Calculated properties

## CoZn13 [C2/m]
RPBE//rev-vdW-DF2 results
remark: not checked against measurements
harmonic formation enthalpy at 298 K: -0.046 eV per atom

## ScCl3 [No. 148]
RPBE//rev-vdW-DF2 results
remark: not checked against measurements; has imaginary modes
harmonic formation enthalpy at 298 K relative to solid Sc and gaseous Cl2 at 1 bar: -2.052 eV per atom

## γ-CuBr
r2SCAN+rVV10//rev-vdW-DF2 results
remark: not checked against measurements
harmonic formation enthalpy at 298 K relative to solid Cu and gaseous Br2 at 1 bar: -0.451 eV per atom

## Co2Si [Pnma]
RPBE//rev-vdW-DF2 results
remark: a lower electronic state may exist
harmonic formation enthalpy at 298 K: -0.398 eV per atom

## Th2S3-type Ti2O3 [Pnma]
optB88-vdW//rev-vdW-DF2 results
remark: not checked against measurements
harmonic formation enthalpy at 298 K relative to solid Ti and gaseous O2 at 1 bar: -3.156 eV per atom

## VBr2 [No. 12]
r2SCAN+rVV10//rev-vdW-DF2 results
remark: not checked against measurements; open d shells are described poorly without a U
harmonic formation enthalpy at 298 K relative to solid V and gaseous Br2 at 1 bar: -1.487 eV per atom

## c-BP
rev-vdW-DF2 results
remark: not checked against measurements
ΔfH at T = 298 K, harmonic, referenced to α-B + black P: -0.441 eV per atom

## hexagonal Laves phase HfAl2
r2SCAN+rVV10//rev-vdW-DF2 results
harmonic formation enthalpy at 298 K: -0.514 eV per atom